First-principles data

compound & space group & case & measured & theory & remark & calculated band gap [eV] \\
\hline
aluminum nitride & - & external pressure of 4.5 GPa & AlN (wurtzite, P63mc) at ambient pressure: band gap = 6.28 eV (300 K) & HSE06+D3(BJ) & - & 5.74 \\
Nowotny–Juza lithium zinc phosphide & - & -2.25% uniaxial strain parallel to [111] & unstrained LiZnP (F-43m): band gap = 2.04 eV (direct) & GW (G0W0@PBE) & - & 1.68 \\
rock-salt rubidium iodide & - & - & band gap = 6.1 eV (rocksalt) & PBE+D3 & - & 3.78 \\
Ge2Si & I41/amd & (001) biaxial strain, ε = +3% & - & HSE06@PBE & doubtful: a single step from semilocal orbitals may not be sound here & 0.19 \\